Calculated properties

With rev-vdW-DF2//r²SCAN+rVV10, we obtain for the etch step *TaBr4 + *Br → TaBr5(g) (the Ta is an adatom, and takes Br from the terrace) on (110) surface of tantalum carrying 0.8 Br per nm² on the terrace (cell area 1.23 nm²) (remark: not checked against measurements; its electronic state is in doubt) a reaction energy (to the adsorbed product in its lowest form found) of 0.73 eV and a desorption energy of the gaseous product (from its lowest adsorbed form found) of 5.68 eV.

Calculations on an O atom (of a hydroxyl; neighbours In at 2.18 Å (which has 6 O), In at 2.20 Å (6 O), In at 2.24 Å (6 O); H at 1.022 Å; 1.02 Å from the defect) at interstitial H (charge +1; as a hydroxyl; nearest metals In at 2.4 Å, In at 2.4 Å, In at 2.8 Å, In at 2.9 Å and In at 2.9 Å) in In-Ga-O in the amorphous phase (In:Ga at. ratio 3:1) with LAK on r²SCAN geometries (remark: such values missed their lab check; a learned potential made the glass; the sign means little, as η is near 1) yield a quadrupole coupling C_Q of ¹⁷O of -3.79 MHz and a field-gradient asymmetry η of 0.79.